Simulation summary

trigonal HfTaTe4 (P-3m1, no. 164), Ti(Hf), 1 in 4
functional: r2SCAN+D3(BJ)
substitution energy: 0.4 eV

orthorhombic AgTaS3 (Cmcm, no. 63), Re(Ta), 1 in 6
functional: DFT-PBE
DOS near EF (about ±0.4 eV): 0.151 states/eV per atom

FeB-type ZrGe, (0 1 0)-oriented surface, 5.9 Å film
functional: DFT-PBE
DOS near EF (about ±0.2 eV): 0.394 states/eV per atom

monoclinic Ge3Si3N8 (C2, no. 5), neutral O(i), 28-atom cell, from the pure elements
functional: AM05
remark: doubtful: it includes the strain energy of another functional's geometry
ΔEf: 1.1 eV

orthorhombic HfZrSi2 (Pmn21, no. 31), (1 0 0)-oriented surface, 7.5 Å film
functional: DFT-PBEsol
remark: doubtful
DOS near EF (about ±0.2 eV): 0.423 states/eV per atom

rhombohedral Al2PAs (R3m, no. 160), neutral V(Al) (next to 1 As and 3 P), 28-atom cell
functional: DFT-PBE
average outward breathing displacement of the defect's nearest neighbours: 0.019 Å
maximum host-atom displacement: 0.190 Å

Bi4Te3S3, ultrathin sheet
functional: DFT-PBEsol
mixing enthalpy ΔH_mix with respect to Bi2Te3 and Bi2S3 in the same 2D structure: 43.01 meV per atom

rhombohedral Ca2Si3C (R32, no. 155), Cl(C), 1 in 4
functional: DFT-PBE
substitution energy: -1.7 eV

WP2 (Cmc21), (010) surface, 16.7 Å film
functional: DFT (LDA)
remark: doubtful: it includes the strain energy of another functional's geometry
surface energy: 1.8 J/m^2

rhombohedral Pb4S3Se (R-3m, no. 166), (10-10)-oriented surface, 6.1 Å film
functional: DFT-PBE
EA: 4.1 eV

orthorhombic WMo7N8 (Pmm2, no. 25)
functional: DFT-r2SCAN
E_form: -0.5 eV/atom

chalcopyrite CdGeP2 (I-42d, no. 122), (1 1 0)-oriented surface, 6.1 Å film
functional: DFT-PBEsol
ionization potential (IP): 5.4 eV